Calculated properties

1. monoclinic lithium chromium bromide (LiCrBr4) (P2/m, monoclinic), nanosheet, thickness of 3 layers: rVV10 electron effective mass m* 1.04 mₑ
2. orthorhombic strontium calcium cadmium phosphide (SrCaCdP2) (Cmc2_1, orthorhombic): DFT (r2SCAN) electron effective mass m* 0.38 mₑ
3. monoclinic indium bismuth sulfide (InBiS) (C2/m, monoclinic), nanosheet, thickness of 3 layers: optB88-vdW electron effective mass m* 0.16 mₑ
4. monoclinic ordered Hf0.5Zr0.5S1.75Se0.25 (Cm, monoclinic): r²SCAN+D3(BJ) (remark: doubtful) electron effective mass m* 0.63 mₑ
5. orthorhombic Ba-Mg-Bi compound Ba2MgBi2 (Ibam, orthorhombic): DFT (LDA) electron effective mass m* 0.07 mₑ
6. half-Heusler TiIrAs (F-43m): HISS+SOC electron effective mass m* 0.29 mₑ
7. tetragonal rubidium calcium trifluoride (P4/mbm, tetragonal): DFT (r2SCAN) electron effective mass m* 0.51 mₑ
8. monoclinic indium gallium selenide (InGaSe3) (C2/m, monoclinic), nanosheet, 1L: DFT (r2SCAN) (remark: doubtful) electron effective mass m* 0.28 mₑ